Computed values

## orthorhombic WMnB (space group Pnma, no. 62), (001) surface, terminated by Mn over B
r2SCAN results
vacuum work function: 4.1 eV

## cubic MgTiCo4 (space group F-43m, no. 216), (100) surface, terminated by half a plane of Mg over 2 Co
r2SCAN results
vacuum work function: 3.9 eV

## monoclinic Y5Ge2O12 (space group C2/m, no. 12), (11-2) surface, terminated by O over GeO4, O and 5 Y
r2SCAN results
vacuum work function: 6.3 eV

## hexagonal MgMn3Ru3As4 (space group P-6m2, no. 187), (11-20) surface, terminated by As over MnRu
r2SCAN results
vacuum work function: 4.4 eV

## rhombohedral CuGeAsS (space group R3m, no. 160), (01-12) surface, terminated by AsS over Ge
r2SCAN results
vacuum work function: 5.9 eV

## hexagonal SrPd5 (space group P6/mmm, no. 191), (10-11) surface, terminated by half a plane of Pd over Pd and SrPd2
r2SCAN results
vacuum work function: 4.2 eV

## orthorhombic La5AuSe4 (space group Immm, no. 71), (001) surface, terminated by half a plane of LaSe over LaSe and LaAu
r2SCAN+rVV10 results
vacuum work function: 2.5 eV

## hexagonal BaFe2Al9 (space group P6/mmm, no. 191), (10-10) surface, terminated by half a plane of BaAl over 2 Al
r2SCAN results
vacuum work function: 3.5 eV

## hexagonal MnCo3 (space group P-6m2, no. 187), (10-11) surface, terminated by Co over Co and Mn
r2SCAN results
vacuum work function: 4.7 eV

## Ti2ZnN MAX phase, (0001) surface, terminated by Ti over N
r2SCAN results
vacuum work function: 4.8 eV

## Y6Ge2Te3S (space group C2/m), (11-2) surface, ending in 3 Y over Ge2Te3S
r2SCAN+rVV10 results
vacuum work function: 3.3 eV

## monoclinic Sr3Pd2Sn4 (space group C2/m, no. 12), (001) surface, terminated by Pd over Sn
r2SCAN results
vacuum work function: 3.9 eV